Relaxed structures from a DFT study of Si on Ga's site at the perfect screw dislocation in GaP (F-43m)

They can include metastable forms and reference structures, such as a clean host or a free molecule. Learned potentials proposed many of the starting structures, and made any amorphous part.

The defect in the dipole's cell (Ga287P288Si, charge -1), relaxed in r2SCAN:
576
Lattice="20.4179 -18.8984 1.9269 19.8643 18.8984 -1.9277 0 0 15.4207" pbc="T T T"
Ga 28.946 9.848 -0.944
P 13.311 8.983 -0.699
P 26.707 9.119 -0.739
P 24.477 5.994 -0.57
Ga 13.31 6.624 -0.638
Ga 15.535 9.787 -0.565
Ga 22.234 9.875 -0.555
Ga 24.45 13.041 -0.578
P 17.804 5.889 -0.483
Ga 20.028 6.696 -0.474
P 20.011 9.06 -0.511
P 15.53 12.148 -0.526
P 22.222 12.237 -0.491
Ga 17.75 12.958 -0.45
Ga 17.839 3.53 -0.347
P 17.727 15.318 -0.307
Ga 19.938 16.139 -0.285
Ga 39.148 0.386 0.023
P 19.867 18.494 -0.029
Ga 5.564 0.46 0.097
Ga 28.802 0.569 0.178
Ga 13.581 -2.838 0.366
P 5.475 2.805 0.371
Ga 34.571 3.468 0.406
P 32.35 2.637 0.558
Ga 7.702 3.552 0.612
Ga 11.352 -6.047 0.739
P 11.398 -3.729 0.659
P 7.703 5.92 0.719
Ga 26.732 -2.639 0.763
Ga 29.231 -9.055 0.927
P 29.222 -6.695 0.863
Ga 30.073 6.691 0.856
P 30.084 9.057 0.935
Ga 9.937 6.663 1.042
P 9.941 9.025 0.977
P 9.091 -6.689 1.068
P 27.829 6.014 1.148
Ga 31.433 -5.902 1.184
Ga 27.736 3.677 1.22
Ga 12.179 9.781 1.185
Ga 25.59 9.893 1.231
P 31.418 -3.508 1.284
P 12.245 2.68 1.299
P 14.443 5.857 1.332
P 25.59 12.261 1.304
Ga 6.767 -2.659 1.449
P 25.635 2.663 1.417
Ga 16.67 6.657 1.422
Ga 23.374 6.745 1.378
P 16.658 9.019 1.379
P 23.357 9.107 1.358
Ga 18.883 9.825 1.419
Ga 14.401 12.934 1.389
P 4.553 -3.493 1.517
Ga 33.657 -2.808 1.541
P 10.31 -0.549 1.502
Ga 14.462 3.495 1.47
P 21.153 5.917 1.457
P 18.868 12.187 1.472
Ga 21.088 13 1.462
P 18.964 2.742 1.613
Ga 21.185 3.548 1.583
P 21.055 15.358 1.616
Si 25.796 -0.564 1.795
P 33.514 -0.455 1.831
Ga 12.451 0.355 1.846
P 23.536 -0.488 1.877
P 16.848 -0.431 1.947
Ga 2.195 0.422 1.925
Ga 19.061 0.389 1.891
Ga 35.759 0.359 1.93
P 6.688 -0.321 2.005
P 19.218 -16.157 2.199
Ga 21.434 -15.34 2.216
P 21.282 -3.595 2.205
Ga 16.891 -2.788 2.188
Ga 23.499 -2.844 2.215
P 14.677 -3.601 2.312
P 35.72 2.707 2.287
Ga 4.36 3.583 2.311
P 21.411 -12.983 2.35
Ga 16.926 -12.256 2.392
Ga 23.635 -12.18 2.427
P 16.92 -9.894 2.444
Ga 19.144 -9.093 2.398
P 19.13 -6.736 2.35
Ga 14.685 -5.96 2.441
Ga 21.351 -5.944 2.359
P 14.7 -13.06 2.484
P 23.632 -9.822 2.457
P 25.869 -6.659 2.518
Ga 10.199 -2.796 2.497
Ga 12.456 -9.103 2.648
Ga 25.86 -9.013 2.592
P 28.198 -3.59 2.643
P 8.829 2.884 2.627
Ga 31.193 3.493 2.616
P 12.462 -6.747 2.664
P 31.214 5.866 2.714
Ga 28.129 -5.921 2.771
Ga 28.893 0.566 2.786
Ga 8.748 0.563 2.897
Ga 28.948 9.859 2.911
P 11.082 5.866 3.037
P 32.599 -6.76 3.103
Ga 7.964 -5.856 3.056
P 28.94 2.887 3.085
Ga 11.083 3.496 3.126
Ga 26.708 6.743 3.119
P 26.712 9.107 3.13
P 7.988 -3.479 3.217
Ga 13.311 6.648 3.221
P 13.3 9.015 3.161
Ga 30.355 -2.856 3.314
Ga 24.571 3.557 3.289
P 24.492 5.939 3.283
P 20.007 9.051 3.342
Ga 15.53 9.799 3.291
Ga 22.23 9.867 3.301
P 15.519 12.161 3.331
Ga 24.446 13.032 3.272
P 34.812 -3.605 3.446
P 17.795 5.878 3.37
Ga 20.022 6.686 3.373
P 22.22 12.228 3.364
Ga 17.742 12.967 3.408
Ga 3.404 -2.72 3.503
P 15.599 2.703 3.454
P 22.337 2.76 3.508
Ga 17.824 3.515 3.505
Ga 37.022 -2.791 3.561
P 17.712 15.328 3.554
Ga 19.925 16.148 3.576
P 3.264 -0.375 3.834
P 20.216 -0.413 3.818
P 26.876 -0.377 3.764
P 36.958 -0.432 3.797
Ga 15.649 0.357 3.813
Ga 22.438 0.405 3.78
Ga 39.162 0.389 3.846
P 19.841 18.502 3.839
P 13.397 -0.456 3.917
Ga 32.565 0.345 3.906
Ga 5.447 0.428 3.919
P 22.562 -16.124 4.121
P 18.005 -3.583 4.131
Ga 20.217 -2.769 4.105
Ga 18.079 -15.382 4.156
P 24.722 -3.52 4.21
Ga 13.528 -2.806 4.219
P 30.43 -0.569 4.236
P 5.487 2.797 4.229
P 18.06 -13.02 4.299
Ga 20.285 -12.211 4.286
P 20.278 -9.85 4.327
P 22.501 -6.685 4.311
Ga 18.029 -5.943 4.272
Ga 34.58 3.492 4.276
P 24.758 -12.96 4.361
Ga 15.808 -9.111 4.388
Ga 22.507 -9.045 4.368
P 15.808 -6.75 4.355
Ga 24.735 -5.877 4.4
Ga 26.979 -2.73 4.382
P 32.365 2.677 4.442
Ga 13.581 -12.27 4.456
Ga 26.984 -12.175 4.536
P 13.586 -9.911 4.527
P 26.986 -9.822 4.545
P 11.281 -3.504 4.495
Ga 7.692 3.669 4.51
Ga 11.3 -5.9 4.588
P 7.687 5.997 4.59
P 29.245 -6.752 4.743
Ga 30.066 6.669 4.704
Ga 29.231 -9.097 4.797
P 9.948 9.028 4.849
P 30.077 9.039 4.783
P 9.081 -6.669 4.929
Ga 9.943 6.67 4.906
Ga 31.497 -6.069 5.039
P 27.838 5.923 5.011
P 31.563 -3.751 5.141
Ga 27.84 3.544 5.109
Ga 12.183 9.781 5.079
Ga 25.578 9.893 5.081
P 12.231 2.632 5.184
P 14.436 5.839 5.185
Ga 23.372 6.717 5.213
P 16.655 9.015 5.229
P 23.355 9.085 5.207
P 25.573 12.252 5.162
Ga 6.784 -2.696 5.277
P 25.609 2.811 5.31
Ga 14.454 3.469 5.332
P 21.15 5.907 5.301
Ga 16.664 6.649 5.274
Ga 18.881 9.824 5.269
P 18.87 12.189 5.322
Ga 14.404 12.927 5.264
Ga 21.091 13.007 5.312
P 4.559 -3.508 5.366
Ga 33.729 -2.846 5.405
Ga 21.192 3.54 5.412
Ga 8.72 0.52 5.516
P 18.967 2.737 5.454
P 21.063 15.367 5.465
Ga 25.697 0.476 5.629
P 33.776 -0.487 5.706
P 16.847 -0.441 5.733
Ga 19.056 0.381 5.694
P 6.579 -0.371 5.793
P 23.505 -0.385 5.755
Ga 2.187 0.424 5.811
Ga 35.925 0.364 5.789
Ga 12.361 0.319 5.912
P 19.22 -16.156 6.048
Ga 16.878 -2.795 6.028
Ga 21.435 -15.343 6.066
P 14.667 -3.611 6.136
P 21.357 -3.544 6.06
Ga 23.585 -2.739 6.083
P 35.75 2.707 6.136
P 21.414 -12.984 6.204
Ga 16.935 -12.242 6.25
P 19.152 -6.713 6.21
Ga 21.378 -5.905 6.214
Ga 4.357 3.585 6.151
Ga 23.638 -12.178 6.282
P 16.932 -9.879 6.304
P 23.632 -9.821 6.312
Ga 19.157 -9.074 6.255
Ga 14.679 -5.971 6.282
P 14.71 -13.042 6.351
Ga 25.863 -9.031 6.443
P 25.859 -6.672 6.374
P 28.107 -3.547 6.44
P 8.826 2.758 6.417
Ga 12.449 -9.114 6.469
P 12.451 -6.752 6.459
P 30.424 -0.574 6.548
Ga 31.172 3.5 6.497
Ga 28.095 -5.905 6.585
Ga 10.196 -2.892 6.564
P 31.201 5.872 6.574
Ga 28.942 9.839 6.763
Ga 7.943 -5.871 6.923
Ga 30.349 -2.898 6.929
P 10.298 -0.569 6.908
P 11.071 5.859 6.894
Ga 26.703 6.745 6.949
P 32.598 -6.761 7.028
P 28.957 2.76 7.026
Ga 11.046 3.494 6.96
P 13.313 8.979 7.019
P 26.703 9.102 6.969
P 7.947 -3.508 7.103
P 24.483 5.946 7.139
Ga 13.312 6.621 7.077
Ga 15.536 9.785 7.149
Ga 22.232 9.874 7.144
Ga 24.448 13.041 7.13
P 17.802 5.886 7.221
Ga 20.027 6.69 7.221
P 20.01 9.055 7.193
P 15.529 12.146 7.191
P 22.221 12.236 7.215
P 34.811 -3.612 7.346
P 15.624 2.708 7.311
Ga 24.508 3.581 7.254
Ga 17.748 12.958 7.263
Ga 37.017 -2.793 7.439
Ga 3.416 -2.711 7.352
P 22.289 2.774 7.376
Ga 17.839 3.526 7.352
P 17.725 15.318 7.412
Ga 19.935 16.141 7.43
Ga 32.483 0.318 7.543
P 26.724 -0.38 7.647
Ga 22.342 0.418 7.628
P 13.652 -0.484 7.75
P 3.345 -0.363 7.694
P 20.133 -0.405 7.678
P 36.955 -0.438 7.715
Ga 15.807 0.365 7.656
Ga 39.15 0.39 7.734
P 19.866 18.496 7.682
Ga 5.564 0.461 7.808
Ga 20.218 -2.76 7.947
Ga 28.856 0.522 7.947
P 22.556 -16.119 7.98
Ga 18.095 -15.369 8.011
P 17.998 -3.575 7.977
Ga 20.292 -12.205 8.139
Ga 18.023 -5.935 8.125
P 24.709 -3.52 8.088
Ga 13.575 -2.841 8.074
P 5.476 2.806 8.082
Ga 34.58 3.47 8.115
P 18.07 -13.012 8.153
P 24.761 -12.953 8.219
P 20.284 -9.845 8.182
Ga 15.801 -9.103 8.244
Ga 22.51 -9.039 8.224
P 15.798 -6.739 8.21
P 22.503 -6.68 8.167
Ga 26.932 -2.699 8.241
Ga 13.571 -12.253 8.314
Ga 24.733 -5.878 8.261
P 32.36 2.634 8.269
Ga 7.704 3.553 8.322
Ga 26.983 -12.15 8.421
P 13.569 -9.883 8.382
P 26.987 -9.796 8.415
Ga 11.348 -6.051 8.448
P 11.393 -3.733 8.368
P 7.705 5.921 8.429
Ga 29.229 -9.051 8.647
P 29.221 -6.682 8.584
Ga 30.076 6.687 8.566
P 30.08 9.053 8.645
P 9.936 9.04 8.697
P 9.087 -6.697 8.777
Ga 9.935 6.672 8.758
Ga 31.44 -5.905 8.898
Ga 27.827 3.676 8.93
P 27.824 6.009 8.859
Ga 12.177 9.785 8.899
Ga 25.589 9.892 8.935
P 31.413 -3.51 9.003
P 12.248 2.677 9.011
P 14.447 5.854 9.044
P 25.589 12.259 9.011
Ga 16.674 6.652 9.131
Ga 23.361 6.75 9.065
P 16.661 9.015 9.089
P 23.355 9.109 9.055
Ga 18.885 9.822 9.126
Ga 14.396 12.934 9.104
P 4.553 -3.493 9.227
Ga 6.766 -2.659 9.159
P 10.313 -0.549 9.213
P 25.622 2.809 9.191
Ga 14.467 3.491 9.181
P 21.144 5.923 9.159
P 18.87 12.185 9.181
Ga 21.088 13.001 9.169
Ga 33.657 -2.807 9.258
P 18.953 2.743 9.318
Ga 21.168 3.56 9.288
P 21.056 15.359 9.326
P 33.514 -0.454 9.545
Ga 25.593 0.434 9.523
P 23.412 -0.378 9.604
Ga 2.194 0.423 9.636
Ga 12.456 0.353 9.556
Ga 19.034 0.39 9.595
Ga 35.76 0.36 9.641
P 16.829 -0.434 9.652
P 6.689 -0.321 9.714
P 19.221 -16.153 9.909
Ga 21.436 -15.335 9.926
P 21.338 -3.547 9.911
Ga 16.884 -2.791 9.891
Ga 23.556 -2.725 9.948
P 14.671 -3.603 10.019
P 35.723 2.708 9.998
Ga 4.36 3.585 10.021
P 21.414 -12.977 10.061
Ga 16.931 -12.249 10.102
Ga 23.638 -12.172 10.137
Ga 19.155 -9.077 10.108
P 19.147 -6.716 10.059
Ga 14.682 -5.962 10.15
Ga 21.371 -5.905 10.069
P 14.705 -13.057 10.194
P 16.929 -9.885 10.153
P 23.636 -9.81 10.168
P 25.866 -6.641 10.237
Ga 10.199 -2.797 10.206
Ga 25.863 -9.001 10.304
P 28.102 -3.464 10.338
P 8.831 2.884 10.336
Ga 31.211 3.499 10.327
Ga 12.455 -9.106 10.358
P 12.459 -6.75 10.373
P 31.218 5.872 10.425
Ga 28.101 -5.844 10.453
Ga 8.75 0.563 10.607
Ga 28.866 0.569 10.57
Ga 28.95 9.863 10.621
P 11.085 5.867 10.745
P 32.591 -6.755 10.824
Ga 7.964 -5.857 10.764
P 28.961 2.895 10.815
Ga 11.086 3.496 10.835
Ga 26.71 6.754 10.834
P 26.711 9.115 10.837
P 7.988 -3.48 10.926
Ga 13.314 6.648 10.931
P 13.301 9.016 10.871
Ga 30.322 -2.8 11.001
P 24.473 5.998 10.984
Ga 15.532 9.797 11.001
Ga 22.23 9.871 11.004
P 15.519 12.16 11.041
Ga 24.448 13.033 10.98
Ga 24.486 3.65 11.08
P 17.797 5.876 11.081
Ga 20.021 6.689 11.085
P 20.009 9.053 11.051
P 22.221 12.231 11.069
Ga 17.742 12.964 11.117
P 34.792 -3.605 11.17
Ga 3.405 -2.72 11.213
P 15.601 2.702 11.167
P 22.289 2.789 11.231
Ga 17.827 3.514 11.22
Ga 37.008 -2.792 11.279
P 17.711 15.326 11.263
Ga 19.925 16.146 11.286
P 3.265 -0.374 11.544
P 20.15 -0.402 11.543
P 36.953 -0.434 11.51
P 26.806 -0.293 11.461
Ga 15.652 0.357 11.531
Ga 22.339 0.432 11.505
P 19.841 18.5 11.549
P 13.4 -0.456 11.631
Ga 5.448 0.429 11.628
Ga 32.568 0.358 11.619
Ga 39.159 0.387 11.557
P 22.562 -16.122 11.831
P 17.999 -3.581 11.83
Ga 20.206 -2.758 11.8
Ga 18.082 -15.38 11.867
P 24.699 -3.496 11.936
Ga 13.529 -2.806 11.929
P 5.488 2.798 11.938
P 18.062 -13.017 12.009
Ga 20.286 -12.207 11.996
P 20.281 -9.845 12.037
P 22.501 -6.673 12.022
Ga 18.028 -5.94 11.979
P 30.432 -0.546 11.969
Ga 34.585 3.496 11.987
P 24.76 -12.956 12.069
Ga 15.81 -9.108 12.097
Ga 22.508 -9.036 12.08
P 15.808 -6.748 12.063
Ga 24.729 -5.859 12.12
Ga 26.903 -2.626 12.143
Ga 13.585 -12.266 12.166
Ga 26.987 -12.171 12.244
P 13.588 -9.908 12.236
P 11.281 -3.503 12.204
P 32.371 2.687 12.157
Ga 7.693 3.67 12.218
P 26.986 -9.817 12.251
Ga 11.301 -5.898 12.297
P 7.687 5.999 12.297
P 29.208 -6.677 12.449
Ga 30.073 6.685 12.415
Ga 29.213 -9.043 12.498
P 9.943 9.043 12.541
P 30.081 9.052 12.493
P 9.082 -6.666 12.638
Ga 9.941 6.682 12.605
Ga 31.474 -6.044 12.748
P 27.843 5.955 12.725
Ga 27.834 3.583 12.821
Ga 12.178 9.792 12.782
Ga 25.58 9.901 12.792
P 31.485 -3.726 12.858
P 12.233 2.631 12.894
P 14.439 5.839 12.895
Ga 23.36 6.749 12.936
P 16.658 9.014 12.939
P 23.352 9.108 12.916
P 25.575 12.259 12.871
Ga 6.787 -2.695 12.987
P 25.577 2.95 13.021
Ga 14.457 3.469 13.045
P 21.144 5.925 13.02
Ga 16.667 6.649 12.987
Ga 18.884 9.823 12.981
P 18.873 12.187 13.031
Ga 14.398 12.93 12.97
Ga 21.095 13.003 13.022
P 4.561 -3.507 13.075
Ga 33.678 -2.843 13.117
Ga 8.721 0.522 13.225
P 18.965 2.743 13.178
Ga 21.184 3.562 13.155
P 21.066 15.364 13.173
Ga 25.648 0.648 13.286
P 33.764 -0.485 13.422
P 23.498 -0.357 13.425
Ga 19.054 0.388 13.441
P 6.58 -0.37 13.503
P 16.847 -0.436 13.461
Ga 2.186 0.422 13.521
Ga 35.916 0.36 13.502
Ga 12.365 0.32 13.625
Ga 16.881 -2.792 13.736
P 19.219 -16.159 13.759
Ga 21.434 -15.345 13.776
P 14.669 -3.608 13.845
P 21.32 -3.538 13.758
Ga 23.536 -2.726 13.787
P 35.746 2.702 13.848
P 21.413 -12.987 13.913
P 19.147 -6.712 13.918
Ga 21.371 -5.901 13.926
Ga 4.356 3.583 13.861
Ga 16.935 -12.241 13.96
Ga 23.637 -12.18 13.991
P 16.931 -9.878 14.013
P 23.63 -9.824 14.021
Ga 19.155 -9.074 13.965
Ga 14.682 -5.967 13.991
P 14.712 -13.039 14.061
Ga 25.863 -9.035 14.149
P 25.861 -6.682 14.075
P 8.825 2.759 14.126
Ga 12.453 -9.107 14.179
P 12.454 -6.746 14.169
Ga 31.165 3.516 14.208
Ga 28.071 -5.827 14.32
P 27.977 -3.452 14.286
Ga 10.2 -2.89 14.275
P 30.408 -0.562 14.271
P 31.206 5.885 14.285
Ga 7.945 -5.867 14.633
P 10.299 -0.567 14.619
P 11.07 5.862 14.594
P 32.589 -6.75 14.729
Ga 30.262 -2.887 14.671
P 28.95 2.811 14.735
Ga 11.045 3.497 14.664
Ga 26.702 6.766 14.671
P 7.95 -3.505 14.814
P 34.799 -3.61 15.043
P 15.625 2.71 15.027
Ga 24.542 3.643 15.045
Ga 37.009 -2.794 15.142
Ga 3.419 -2.712 15.061
P 22.318 2.796 15.095
P 26.676 -0.263 15.179
Ga 32.469 0.322 15.258
Ga 22.42 0.437 15.332
P 3.345 -0.364 15.403
P 20.189 -0.395 15.411
P 36.952 -0.44 15.425
Ga 15.808 0.368 15.38
P 13.653 -0.482 15.467
P 22.555 -16.121 15.69
Ga 18.091 -15.376 15.723
P 17.992 -3.571 15.688
P 24.596 -3.61 15.74
Ga 20.208 -2.757 15.658
Ga 20.284 -12.218 15.849
Ga 18.022 -5.934 15.834
P 18.063 -13.02 15.863
P 24.76 -12.956 15.928
P 20.27 -9.863 15.891
Ga 22.493 -9.066 15.934
P 15.797 -6.737 15.92
P 22.476 -6.718 15.876
Ga 24.703 -5.932 15.949
Ga 13.574 -12.247 16.024
Ga 15.802 -9.1 15.954
Ga 26.982 -12.153 16.13
P 13.571 -9.877 16.092
P 26.987 -9.802 16.122
